Simulation summary

[r2SCAN] ordered Ga0.8Al0.2 (P4/mmm): compression modulus = 60 GPa
[r²SCAN+U] cubic double perovskite La2CoFeO6: formation energy = -2.68 eV atom⁻¹
[r2SCAN] Nb3Ga2C (P4_132): formation energy = -0.52 eV atom⁻¹
[r²SCAN+U] NaV(HPO4)2 (C2/c): elastic modulus c46 = 9.7 GPa
[r2SCAN] Sr2Ag3Zn5 (P-4m2): lightness in the CIE L*a*b* color space = 91, a* (CIELAB colour) = -1, b* = 5, C* (CIELAB color) = 5
[r2SCAN] YSc2ZrN4 (R3m): average QTAIM atomic volume of Y = 12.5 Å³, average QTAIM atomic volume of Sc = 9.0 Å³, average QTAIM atomic volume of Zr = 11.2 Å³, average QTAIM atomic volume of N = 14.2 Å³
[r2SCAN] La2Ni5C3 (P4/mbm): compression modulus = 151 GPa
[r2SCAN] Nb5Ru10AlB4 (P4/m): bare conduction-electron plasma energy E_p = 3.18 eV, lowest principal unscreened plasma frequency = 1.99 eV, total solar absorptance of an opaque surface = 46 %, T_vis of a 10 nm film = 12 %, width of the hyperbolic frequency range = 0.00 eV, interband ε_2 averaged over 800–2500 nm = 17